DFT results

1. amorphous HfO2 with 6.7 OH per nm², reaction MeSO3H → O3SMe* + H* (by O-H scission; MeSO3H = methanesulfonic acid), 1.19 nm² cell: rev-vdW-DF2//r2SCAN+rVV10 (remark: not checked against measurements; one patch of a glass that a learned potential made) E(adsorbed products) − E(separated reactants) -1.83 eV
2. elementary step CH₂NH₂* → CH₂NH* + H* at the Al/Sc-terminated (111) surface of Al₃Sc: rev-vdW-DF2 (remark: not checked against measurements) reaction energy E_rxn, non-interacting separate adsorbates -0.58 eV